r2SCAN+U run on K9Co7O16 in #3 finished: magnetization M = 0.2 Bohr magnetons per atom
DFT (r2SCAN) run on BiPt2O4 in #88 finished: magnetization M = 0.0 Bohr magnetons per atom
DFT (r2SCAN) run on NbCrPt5 in #129 finished: magnetization M = 0.0 Bohr magnetons per atom
DFT (r2SCAN) run on Mn2Fe2Tc2O9 in P-3c1 finished: magnetization M = 0.0 Bohr magnetons per atom
r2SCAN+U run on CoMn2O5 in #6 finished: magnetization M = 0.0 Bohr magnetons per atom
DFT (r2SCAN) run on K3AlTa4Si2O17 in #12 finished: magnetization M = 0.0 Bohr magnetons per atom
DFT (r2SCAN) run on TlPd2TiO5 in #156 finished: magnetization M = 0.0 Bohr magnetons per atom
r2SCAN+rVV10 run on Ag3GaI4 in #11 finished: magnetization M = 0.0 Bohr magnetons per atom
r2SCAN+rVV10 run on CoBSe3 in #12 finished: magnetization M = 0.1 Bohr magnetons per atom
r2SCAN+rVV10 run on Ba2Hg6ScCr3Os4O24 in R-3 finished: magnetization M = 0.1 Bohr magnetons per atom
r2SCAN+rVV10 run on RbMn2AsTe in #107 finished: magnetization M = 0.0 Bohr magnetons per atom
r2SCAN+U run on Ni2HfO5 in #2 finished: magnetization M = 0.0 Bohr magnetons per atom
DFT (r2SCAN) run on LaV3SiBi in #38 finished: magnetization M = 0.1 Bohr magnetons per atom
DFT (r2SCAN) run on HfMoN in #129 finished: magnetization M = 0.0 Bohr magnetons per atom
DFT (r2SCAN) run on MnCo3Ga2 in #65 finished: magnetization M = 0.0 Bohr magnetons per atom
DFT (r2SCAN) run on ZrGa2Si in #139 finished: magnetization M = 0.0 Bohr magnetons per atom